Zr₆MnBi₂ [P6̄2m, hexagonal] by PBEsol → energy of formation -0.36 eV per atom
Bi₄Te₂S [C2/m, monoclinic] by rev-vdW-DF2 → volume 32.5 Å³ per atom
ScTi3In3 [P63/m], (10-11) surface, 7.8 Å film by r²SCAN → calculated band gap 0.00 eV
Hf2CrN3 [Immm] by PBEsol → density of states within about 0.2 eV of the Fermi level 0.305 states/eV per atom, spin polarisation near the Fermi level -24.68 %, shear modulus (Hill average) 148.6 GPa, Young's modulus (Hill average) 375.2 GPa, largest spin moment on one atom 2.146 μB, Poisson's ratio (Hill average) 0.262
In5Al3PSb7 [Pm], neutral Sb vacancy (site 2 of 7), 32-atom cell by r²SCAN → calculated gap between filled and empty levels 0.000 eV
B₅P₂As₂Sb [R3m, rhombohedral], Bi_As (site 2 of 2), site fraction 1/6 by PET-OMAD-S (machine-learned potential) → substitution energy 2.27 eV
In3Al3As4Sb2 [Cm], Sn substituting for In (next to 2 As and 2 Sb), 1 in 9 by r²SCAN → lattice constant a 15.86 Å, lattice constant b 4.259 Å, lattice constant c 10.28 Å, mean distance from the doped site to its 4 nearest neighbours 2.731 Å, change in volume per atom 0.726 %
Mg₂HfZn₃ [P4/mmm, tetragonal] by PET-OMAD-S (machine-learned potential) → energy of formation -0.14 eV per atom
Cd₆SeTe₅ [P1, triclinic], Oᵢ (q = 0), 24-atom supercell, elemental reference states by mBEEF (remark: doubtful: it includes the strain energy of another functional's geometry) → defect formation energy -0.42 eV
GaAlBN₃ [P2₁, monoclinic], V_Al (q = 0), 36-atom supercell, elemental reference states by r²SCAN+D4 (remark: doubtful: the cell isn't fully relaxed) → defect formation energy 8.21 eV
Rh₂Co, (0001)-oriented film, film thickness ~13 Å, {111}-oriented with respect to the parent cubic axes by r²SCAN → density of states within about 0.2 eV of the Fermi level 1.267 states/eV per atom, spin polarisation near the Fermi level -2.32 %, largest spin moment on one atom 2.070 μB
Mo₂CrRuN₄ [P3̄m1, trigonal], C_N (next to 3 Mo and 3 Ru), site fraction 1/16 by mBEEF → density of states within about 0.4 eV of the Fermi level 0.547 states/eV per atom, spin polarisation near the Fermi level -13.68 %, net spin moment of the cell 11.4 μB, largest spin moment on one atom 2.669 μB